Simulation summary

AlPt2Mn (Fm-3m) by PBE → N(E) within ~0.2 eV of E_F 0.498 states/eV per atom, mean magnitude of the group velocity on the Fermi surface 6.486 10⁵ m/s, spin polarization near the Fermi level -17.76 %, maximum site-projected spin moment 3.764 μB
In3La (Pm-3m) by PBEsol → N(E) within ~0.2 eV of E_F 0.525 states/eV per atom, G_Hill 32.88 GPa, Hill Young's modulus E_H 83.09 GPa, C11 97.40 GPa, C12 39.17 GPa, C44 35.65 GPa
rock-salt ZrN by LDA → N(E) within ~0.2 eV of E_F 0.319 states/eV per atom, mean magnitude of the group velocity on the Fermi surface 10.56 10⁵ m/s
VWO5 (I4mm) by revPBE → N(E) within ~0.2 eV of E_F 0.321 states/eV per atom
InHg (R-3m), (0001) biaxial strain, ε_∥ = +2.4%, ε_⊥ = 0 by LDA (VWN) → N(E) within ~0.2 eV of E_F 0.456 states/eV per atom, mean magnitude of the group velocity on the Fermi surface 11.72 10⁵ m/s
Mn3Ni3GeP2 (P-6) by r2SCAN → N(E) within ~0.2 eV of E_F 0.494 states/eV per atom, spin polarization near the Fermi level 2.94 %, maximum site-projected spin moment 3.277 μB
WSe2, 2D sheet, same cell size and shape as TiSe2 by r2SCAN+rVV10 → N(E) within ~0.2 eV of E_F 0.365 states/eV per atom
W3GeSi5 (Fmm2) by r2SCAN+D3(BJ)-ATM (remark: doubtful: the average over energy may be far from the value at the Fermi level itself, and can even change the other way) → N(E) within ~0.2 eV of E_F 0.073 states/eV per atom
WNbSSe3 (P3m1) by PBEsol → N(E) within ~0.2 eV of E_F 0.488 states/eV per atom
W2O3Se3 (Cmmm), same cell size and shape as W2O3S3 by PBEsol → N(E) within ~0.2 eV of E_F 0.295 states/eV per atom
Lu2AsBi (R-3m), same cell size and shape as Lu2PBi by PBE+D3 → N(E) within ~0.2 eV of E_F 0.209 states/eV per atom, mean magnitude of the group velocity on the Fermi surface 6.962 10⁵ m/s
NiAs-type PtSn (P63/mmc), -2% uniaxial strain along [11-20] by optB88-vdW → N(E) within ~0.2 eV of E_F 0.410 states/eV per atom, mean magnitude of the group velocity on the Fermi surface 8.929 10⁵ m/s, energy difference ΔE with respect to the unstrained lattice 2.512 meV atom⁻¹, uniaxial stress (+ tensile, − compressive) -1.800 GPa
RuZrPb2O6 (P4/mmm) by LDA → N(E) within ~0.2 eV of E_F 0.414 states/eV per atom, spin polarization near the Fermi level -3.59 %, maximum site-projected spin moment 0.884 μB
BiSnNi3 (P-6m2) by LDA → N(E) within ~0.2 eV of E_F 0.614 states/eV per atom
NbBiBa2O6 (P4/mmm) by r2SCAN → N(E) within ~0.2 eV of E_F 0.118 states/eV per atom
SCl6 (Im-3m) by rev-vdW-DF2 → N(E) within ~0.2 eV of E_F 0.914 states/eV per atom